DFT results

Compound & System & Functional & Remark & Result \\
\hline
amorphous SiO2 with 4.1 F per nm² & reaction MoCl5 → MoCl4* + Cl* (opening one of the surface's Si-O bonds), 1.45 nm² cell, gas at 10 Pa & transition-state theory on rev-vdW-DF2//r²SCAN+rVV10 & this method missed its lab check on sticking probabilities; one patch of a glass that a learned potential made; the slab has a lower form; with estimated vibrations & log k (base 10, k in s⁻¹) for the surface reaction from the adsorbed state at 250 °C 0.3 \\
amorphous HfO2 surface with an OH density of 6.7 nm⁻² & reaction O-[C3H7Cl2Si]* + Hf(NMe2)4 → O-Hf(NMe2)3* + [C3H7Cl2Si]NMe2* (Hf(NMe2)4 = tetrakis(dimethylamido)hafnium) at a full inhibitor layer of trichloro(propyl)silane (bound by Si(nPr)Cl3 + H* → SiC3H7Cl2* + HCl; 2.5 per nm²), less one molecule per cell,, lateral cell area 1.19 nm², under 10 Pa of gas & transition-state theory on optB88-vdW//r²SCAN+rVV10 & not checked against measurements; a higher saddle may lie on the way; an unconfirmed saddle; one patch of a glass that a learned potential made; with estimated vibrations & log k (base 10, k in s⁻¹) for the surface reaction from the adsorbed state at 250 °C 3.3 \\
NH2/NH-terminated amorphous Si3N4 (4.3 NH2/nm², 4.3 NH/nm²) & reaction N-[C3H7Cl2Si]* + Ru(EtCp)2 → N-Ru(EtCp)* + [C3H7Cl2Si]EtCp (Ru(EtCp)2 = bis(ethylcyclopentadienyl)ruthenium) at a full inhibitor layer of trichloro(propyl)silane (bound by Si(nPr)Cl3 + H* → SiC3H7Cl2* + HCl; 2.6 per nm²), less one molecule per cell,, lateral cell area 1.16 nm², under 10 Pa of gas & transition-state theory on rev-vdW-DF2//r²SCAN+rVV10 & not checked against measurements; a spectator ligand has slipped on or left its metal; from a constrained structure, not a true saddle; its edge-sharing tetrahedra may be unusually reactive; one patch of a glass that a learned potential made; the slab has a lower form; with estimated vibrations & log k (base 10, k in s⁻¹) for the surface reaction from the adsorbed state at 250 °C -21.9 \\
clean Ru(0001) & reaction PhPO3H2 → C6H6O3P* + H* (by C-H scission; PhPO3H2 = phenylphosphonic acid), lateral cell area 1.01 nm², under 10 Pa of gas & transition-state theory on optB88-vdW//r²SCAN+rVV10 & r2SCAN+rVV10 missed its lab check on sticking probabilities; with estimated vibrations & log k (base 10, k in s⁻¹) for the surface reaction from the adsorbed state at 250 °C 5.7 \\
amorphous Al2O3 with 7.2 OH per nm² & reaction MoCl5 → MoCl4* + Cl* at a full inhibitor layer of 1,3-diisopropylimidazol-2-ylidene (bound by IiPr → IiPr*; 0.9 per nm²), 1.11 nm² cell, gas at 10 Pa & transition-state theory on optB88-vdW//r²SCAN+rVV10 & not checked against measurements; from a constrained structure, not a true saddle; one patch of a glass that a learned potential made; the slab has a lower form; with estimated vibrations & log k (base 10, k in s⁻¹) for the surface reaction from the adsorbed state at 400 °C 3.8 \\